formula; space group; system; functional; remark; net spin moment [Bohr magnetons per atom]; lab value
FeCo8; I4/mmm; +1% uniaxial strain along [110]; PBEsol; -; 1.71; -
Fe₃MnPd; I4mm; -; r2SCAN; -; 2.51; -
Al₂EuPt; Cmcm; -; r2SCAN; -; 1.79; -
Al₂Co₃Cu; P3m1; P = 4.5 GPa; PBEsol; -; 0.57; -
lead ferrotantalate; P4/mmm; under biaxial strain of -1.2% in the (110) plane; HSE06; not the ground state; 0.50; -
CrMn₂Ni; Fm3̄m; -; LDA (VWN); doubtful; 1.09; -
Co₅Cr₆Fe; Immm; -; r2SCAN; -; 1.44; -
Al₃FeMn₂; P4/mmm; -; LDA; -; 0.00; -
Fe₂Mn₂Ni₃; R3m; P = 10 GPa; BEEF-vdW; -; 0.53; -
F₆K₂Ru; P3̄m1; -; r2SCAN; -; 0.22; -
CaF₆Mn; R3̄; -; rSCAN; -; 0.38; -
MgMn2GeO6; R3; -; M06-SX; -; 0.20; -
CrI₆Mn₂; C2/m; under biaxial strain of +0.5% in the (001) plane; HSE06; -; 1.56; -
MnO₆ReSr₂; Fm3̄m; P = 4 GPa; LAK; doubtful; 0.19; MnO6ReSr2 (double perovskite, P21/c) at ambient pressure: saturation moment per atom = 0.28 μB (4.2 K, at 5 T)
C8H28F6N2O4V2; P-1; -; DD-r2SCANH; -; 0.04; -
Te₈VW₃; P6̄m2; -; BEEF-vdW; -; 0.08; -